Calculated properties

Within r²SCAN+U+rVV10, the (101) surface of Mn2Ti2F15 (space group P2_1) is found to have a surface energy of 0.2 J/m2.